Calculated properties

Q: What does r2SCAN give for ScNiAs (scandium nickel arsenide) (F4̄3m, No. 216)?
A: The minimum optical phonon frequency ω_min at the Γ point (imaginary modes negative) is 208.4 cm-1.

Task: estimate the MACE-MPA-0 (machine-learned potential) result for AuAlTi₂O₆ (gold aluminum titanium oxide) (Pmm2, No. 25).
Answer: minimum optical phonon frequency ω_min at the Γ point (imaginary modes negative) -155.0 cm-1

Q: What does SevenNet-0 (machine-learned potential) give for RuAl2 (I4/mmm) (+1% uniaxial strain along [100])?
A: The minimum optical phonon frequency ω_min at the Γ point (imaginary modes negative) is 151.5 cm-1.

Q: What does PBE give for GeSi₅N₈ (I4̄, No. 82)?
A: The minimum optical phonon frequency ω_min at the Γ point (imaginary modes negative) is 219.7 cm-1 and the orientationally averaged electronic relative permittivity εr,∞ is 4.879.

Task: estimate the PBEsol result for MgSnO3 (R32).
Answer: minimum optical phonon frequency ω_min at the Γ point (imaginary modes negative) 193.9 cm-1

Q: What does PET-OMAD-S (machine-learned potential) give for 2H-gallium monoarsenide ([112̄0] axis strained uniaxially by +3.6%)?
A: The minimum optical phonon frequency ω_min at the Γ point (imaginary modes negative) is 52.99 cm-1.

Q: What does LDA give for Ba₂P (barium phosphide) (R3̄m, No. 166)?
A: The minimum optical phonon frequency ω_min at the Γ point (imaginary modes negative) is 74.73 cm-1.

Q: What does PBE give for h-magnesium monoxide (-0.8% (112̄0) biaxial strain)?
A: The minimum optical phonon frequency ω_min at the Γ point (imaginary modes negative) is 287.6 cm-1, the orientationally averaged electronic relative permittivity εr,∞ is 2.969 and the isotropically averaged refractive index n(λ → ∞) is 1.723.
Experimentally, unstrained MgO (Fm-3m) has an electronic permittivity of 2.95 (table mostly at 300 K) and a refractive index of 1.71 (at about 1-5 um).

Q: What does CHGNet 0.3.0 (machine-learned potential) give for CsKWF₆ (cesium potassium tungsten fluoride) (F4̄3m, No. 216)?
A: The minimum optical phonon frequency ω_min at the Γ point (imaginary modes negative) is -29.59 cm-1.

Task: estimate the revPBE result for RuFeTe2Se2 (P2/m) (remark: doubtful).
Answer: minimum optical phonon frequency ω_min at the Γ point (imaginary modes negative) 106.6 cm-1

Q: What does rigid-ion Morse (force field) give for BaAl₂TiO₆ (barium aluminum titanium oxide) (P4/mmm, No. 123)?
A: The minimum optical phonon frequency ω_min at the Γ point (imaginary modes negative) is -245.2 cm-1.

Q: What does PET-OMAD-S+D3(BJ) (machine-learned potential) give for In₃GaSe₃S (P3m1, No. 156) (at 4 gigapascals)?
A: The minimum optical phonon frequency ω_min at the Γ point (imaginary modes negative) is 26.32 cm-1.

Q: What does PBEsol give for matlockite (PbFCl) (P4/nmm) (-2% biaxial strain in the (100) plane)?
A: The minimum optical phonon frequency ω_min at the Γ point (imaginary modes negative) is 45.40 cm-1, the orientationally averaged electronic relative permittivity εr,∞ is 4.854 and the isotropically averaged refractive index n(λ → ∞) is 2.203.
Experimentally, unstrained PbFCl (matlockite, P4/nmm) has a refractive index of 2.1 (at 589 nm).

Q: What does MACE-MPA-0 (machine-learned potential) give for CuCdSn₂O₄ (copper cadmium tin oxide) (Amm2, No. 38) (remark: doubtful: it relaxed to a cell whose proportions differ from the given one's by over 8%)?
A: The minimum optical phonon frequency ω_min at the Γ point (imaginary modes negative) is -38.45 cm-1.

Task: estimate the PBEsol result for ScZn3B (Pm-3m).
Answer: minimum optical phonon frequency ω_min at the Γ point (imaginary modes negative) -139.6 cm-1

Task: estimate the PBEsol result for the Li-Ca-Ag-Al compound LiCaAgAl (F4̄3m, No. 216) (at 7.5 gigapascals).
Answer: minimum optical phonon frequency ω_min at the Γ point (imaginary modes negative) 150.0 cm-1

Task: estimate the PET-OMAD-S (machine-learned potential) result for the Ti-W-Cu compound Ti₂W₃Cu (C2, No. 5).
Answer: minimum optical phonon frequency ω_min at the Γ point (imaginary modes negative) 35.06 cm-1

Task: estimate the PET-OMat-S (machine-learned potential) result for AuRuV₂O₇ (gold ruthenium vanadium oxide) (C2, No. 5).
Answer: minimum optical phonon frequency ω_min at the Γ point (imaginary modes negative) 76.79 cm-1

Q: What does PET-OMat-S (machine-learned potential) give for PbCdSSe (R3m, No. 160) (at 2 gigapascals)?
A: The minimum optical phonon frequency ω_min at the Γ point (imaginary modes negative) is 63.54 cm-1.

Task: estimate the PBEsol result for Mg₃S₂Se (P3m1, No. 156).
Answer: minimum optical phonon frequency ω_min at the Γ point (imaginary modes negative) 53.50 cm-1

Task: estimate the PBE result for Ca₂YInTe₅ (calcium yttrium indium telluride) (P2₁, No. 4).
Answer: minimum optical phonon frequency ω_min at the Γ point (imaginary modes negative) 24.98 cm-1

Q: What does PBE+D3(BJ) give for GaAl₂PAs₂ (I4̄m2, No. 119) (+3% (001) biaxial strain)?
A: The minimum optical phonon frequency ω_min at the Γ point (imaginary modes negative) is 81.77 cm-1.

Task: estimate the PBE+D3(BJ) result for Mo₂S₃Se (P3m1, No. 156) (+3.6% shear, axes [112̄0] and [0001]).
Answer: minimum optical phonon frequency ω_min at the Γ point (imaginary modes negative) 30.69 cm-1

Task: estimate the LDA result for the Ga-Al compound Ga₃Al (I4/mmm, No. 139) (at 8 gigapascals).
Answer: minimum optical phonon frequency ω_min at the Γ point (imaginary modes negative) 87.96 cm-1

Q: What does PET-OMat-S (machine-learned potential) give for MnCoAlSi (F-43m) (+1.5% uniaxial strain along [111], other dimensions held)?
A: The minimum optical phonon frequency ω_min at the Γ point (imaginary modes negative) is 226.2 cm-1.

Task: estimate the PET-OMAD-S+D3(BJ) (machine-learned potential) result for Cu₂In₂S₃Se (C2, No. 5) (uniaxial strain ∥ [010]: +1%, transverse dimensions constant).
Answer: minimum optical phonon frequency ω_min at the Γ point (imaginary modes negative) 59.26 cm-1

Task: estimate the MACE-MPA-0 (machine-learned potential) result for YLiOSe (P3m1, No. 156) (constrained to the YLiOTe lattice).
Answer: minimum optical phonon frequency ω_min at the Γ point (imaginary modes negative) 75.35 cm-1

Task: estimate the CHGNet 0.3.0+D3(BJ) (machine-learned potential) result for AgBiS₂ (silver bismuth sulphide) (R3̄m, No. 166) ([112̄0] axis strained uniaxially by +1.2%).
Answer: minimum optical phonon frequency ω_min at the Γ point (imaginary modes negative) -43.16 cm-1

Q: What does MACE-MPA-0 (machine-learned potential) give for La₂ScInO₆ (lanthanum scandium indium oxide) (Fm3̄m, No. 225)?
A: The minimum optical phonon frequency ω_min at the Γ point (imaginary modes negative) is -283.2 cm-1.

Task: estimate the PBE result for KYS₂ (potassium yttrium sulfide) (R3̄m, No. 166) ([11̄00] axis strained uniaxially by +1.5%).
Answer: minimum optical phonon frequency ω_min at the Γ point (imaginary modes negative) 97.88 cm-1, orientationally averaged electronic relative permittivity εr,∞ 4.769 and isotropically averaged refractive index n(λ → ∞) 2.184

Q: What does MACE-MPA-0 (machine-learned potential) give for WMo₇N₈ (tungsten molybdenum nitride) (P3m1, No. 156)?
A: The minimum optical phonon frequency ω_min at the Γ point (imaginary modes negative) is 50.10 cm-1.

Task: estimate the PBE result for SnPbTi₂O₆ (tin lead titanium oxide) (P4mm, No. 99).
Answer: minimum optical phonon frequency ω_min at the Γ point (imaginary modes negative) 73.73 cm-1, orientationally averaged electronic relative permittivity εr,∞ 6.217, isotropically averaged refractive index n(λ → ∞) 2.493 and optical birefringence (extraordinary minus ordinary) -0.030